At the DFT-PBEsol level, Hg2Zn4S5Se in R3m (-1% biaxial strain in the (0001) plane) shows a calculated E_g of 0.47 eV.